DFT results

Task: estimate the LDA result for the neutral point defect V_N (next to 1 Al) in AlInNSb (P3m1) (32-atom cell, from the pure elements) (remark: doubtful: it includes the strain energy of another functional's geometry).
Answer: defect formation energy 1.70 eV

Task: estimate the HSE06 result for Cd2HgS3Se3Zn3 (Cm).
Answer: strong-absorption onset (α = 10 μm⁻¹) 3.134 eV, refractive index at 193 nm 2.803 and optical extinction coefficient at a wavelength of 193 nm 1.612